First-principles data

Within DFT (LDA), YRuRhSn (110) [#216] (6.9 Å thin film) (remark: doubtful: it includes the strain energy of another functional's geometry) is found to have a γ_surf of 1.8 J/m2.

Within r²SCAN+D3(BJ), InGaAlP3 (010) [#9] (17.8 Å thin film) is found to have a γ_surf of 1.1 J/m2.

FePd3 (11-20) [#166] (5.4 Å thin film) was studied in r²SCAN+rVV10, where its γ_surf equals 2.2 J/m2.

Within hybrid DFT (HSE06), the (10-10) surface of NaIrS2 [P-3m1] (9.4 Å film) is found to have a γ_surf of 0.9 J/m2.

scandium(III) telluride (001) [#70] (18.2 Å thin film) was studied in HISS (remark: doubtful: it includes the strain energy of another functional's geometry), where its γ_surf equals 0.4 J/m2.

TlCdSbBr6 (11-20) [#149] (10.7 Å thin film) was studied in HISS (remark: doubtful: it includes the strain energy of another functional's geometry), where its γ_surf equals 0.1 J/m2.

The (101) surface of Ti3Rh2Pd [P4/mmm] (11.2 Å film) was studied in r²SCAN+rVV10, where its γ_surf equals 2.4 J/m2.

Within DFT (r2SCAN), Cd2ZnS2Te (010) [#8] (4.1 Å thin film) is found to have a γ_surf of 0.3 J/m2.

Within PET-OMat-S (machine-learned potential), Ta2IrAl3 (10-10) [#194] (8.9 Å thin film) is found to have a γ_surf of 1.8 J/m2.

Within LDA+U, Ta2VO6 (11-20) [#162] (5.2 Å thin film) (remark: doubtful: it includes the strain energy of another functional's geometry) is found to have a γ_surf of 1.8 J/m2.

Within BEEF-vdW, LaPtRhGe2 (100) [#129] (6.4 Å thin film) (remark: doubtful: it includes the strain energy of another functional's geometry) is found to have a γ_surf of 1.2 J/m2.

Within DFT (PBEsol), Rb2TaCl6 (111) [#225] (17.2 Å thin film) is found to have a γ_surf of 0.1 J/m2.

Within hybrid DFT (HSE06), RbK4F5 (110) [#12] (10.8 Å thin film) is found to have a γ_surf of 0.5 J/m2.

The (111) surface of MgPt3 [Pm-3m] (11.3 Å film) was studied in DFT (LDA) (remark: doubtful: it includes the strain energy of another functional's geometry), where its γ_surf equals 1.9 J/m2.

SrIrGe3 (100) [#107] (8.9 Å thin film) was studied in hybrid DFT (HSE06) (remark: doubtful: it includes the strain energy of another functional's geometry), where its γ_surf equals 1.0 J/m2.

The (001) surface of Pb2PdCl6 [P21/c] (12.1 Å film) was studied in DFT (PBEsol), where its γ_surf equals 0.2 J/m2.

Within DFT (PBEsol), RuCo4Ni (110) [#38] (6.4 Å thin film) is found to have a γ_surf of 3.1 J/m2.

Within DFT (PBEsol), the (11-20) surface of SrHOI [P63mc] (8.4 Å film) is found to have a γ_surf of 0.3 J/m2.

IrIn (010) [#12] (4.4 Å thin film) was studied in DFT (r2SCAN), where its γ_surf equals 1.2 J/m2.

Within DFT (PBEsol), PdNi3 (11-20) [#166] (3.9 Å thin film) is found to have a γ_surf of 2.3 J/m2.

VRu2Zn (110) [#225] (6.3 Å thin film) was studied in DFT (PBEsol), where its γ_surf equals 2.5 J/m2.

CaRhBi2 (101) [#129] (8.2 Å thin film) was studied in DFT (r2SCAN), where its γ_surf equals 0.5 J/m2.

Within hybrid DFT (HSE06), Rh2AgSi (110) [#123] (8.1 Å thin film) (remark: doubtful: it includes the strain energy of another functional's geometry) is found to have a γ_surf of 1.7 J/m2.

Within MACE-MPA-0 (machine-learned potential), BaVNiAs2 (100) [#119] (7.9 Å thin film) is found to have a γ_surf of 0.9 J/m2.

The (100) surface of La2Ni2Zn [Immm] (8.6 Å film) was studied in hybrid DFT (HSE06) (remark: doubtful: it includes the strain energy of another functional's geometry), where its γ_surf equals 1.0 J/m2.

Within hybrid DFT (HSE06), RbLiBr2 (100) [#71] (8.5 Å thin film) is found to have a γ_surf of 0.2 J/m2.

The (110) surface of RhNiCuZn [F-43m] (4.1 Å film) was studied in MACE-MPA-0 (machine-learned potential), where its γ_surf equals 1.3 J/m2.

Within PET-OMAD-S (machine-learned potential), SrCa2Zn2 (100) [#139] (9.8 Å thin film) is found to have a γ_surf of 0.4 J/m2.

Within r²SCAN+D3(BJ)-ATM, LiBaGaP2 (100) [#12] (10.8 Å thin film) (remark: doubtful: it includes the strain energy of another functional's geometry) is found to have a γ_surf of 1.1 J/m2.

Within r²SCAN+SOC, the (10-10) surface of AgIn [P6/mmm] (18.1 Å film) (remark: doubtful: it includes the strain energy of another functional's geometry) is found to have a γ_surf of 0.6 J/m2.

Within PET-MAD-S 1.6 (machine-learned potential), the (001) surface of SrMgGe3 [Cmcm] (8.1 Å film) is found to have a γ_surf of 0.7 J/m2.

Sc2HfIn3 (110) [#123] (6.7 Å thin film) was studied in MACE-MPA-0 (machine-learned potential), where its γ_surf equals 1.1 J/m2.